DFT results

## ordered Cs<sub>1.5</sub>Rb<sub>0.5</sub>O (P-4m2)
DFT (PBEsol) results
lowest zone-centre optic mode frequency (negative when imaginary): -26.39 cm⁻¹
mean high-frequency relative permittivity: 4.308
zero-frequency electronic refractive index (directional average): 2.076

## double perovskite ZnUBa<sub>2</sub>O<sub>6</sub>, +1.5% biaxial strain in the (001) plane
r2SCAN meta-GGA results
lowest zone-centre optic mode frequency (negative when imaginary): -43.93 cm⁻¹
mean high-frequency relative permittivity: 4.487
zero-frequency electronic refractive index (directional average): 2.118

## Cd2MgSSe2 (P-3m1)
DFT (PBEsol) results
lowest zone-centre optic mode frequency (negative when imaginary): 61.88 cm⁻¹
photon energy at which the absorption coefficient reaches 10 μm⁻¹: 2.516 eV
reflectance (589 nm): 31.64 %
refractive index at 589 nm: 3.561
extinction coefficient k at 589 nm: 0.180
refractive index at 193 nm: 1.635

## CdK<sub>2</sub>Rb<sub>2</sub>P<sub>2</sub> (R-3m)
PET-OMat-S (machine-learned potential) results
lowest zone-centre optic mode frequency (negative when imaginary): 44.86 cm⁻¹